DFT results

When the reaction [C6H13S]* + Ru(tmm)(CO)3 → [C6H13S]Ru(tmm)(CO)2* + CO (Ru(tmm)(CO)3 = tricarbonyl(trimethylenemethane)ruthenium) at a full inhibitor layer of hexanethiol (bound by HexSH → C6H13S* + ½ H2; 5.6 per nm²) on bare TiN(100) (1.78 nm² cell, gas at 10 Pa) is calculated with transition-state theory on optB88-vdW//r²SCAN+rVV10 (remark: not checked against measurements; from a constrained structure, not a true saddle; with estimated vibrations), the log10 of the reaction probability at 250 °C is -68.9.

We ran transition-state theory on rev-vdW-DF2//r²SCAN+rVV10 on the reaction OctSH → C8H17S* + H* (by S-H scission; OctSH = 1-octanethiol) on clean (0001) facet of Ru (1.57 nm² surface unit cell, gas-phase pressure of 10 Pa) (remark: this method missed its lab check on sticking probabilities; an upper limit; no saddle was found) and found that its log10 of the reaction probability at 250 °C is 0.0.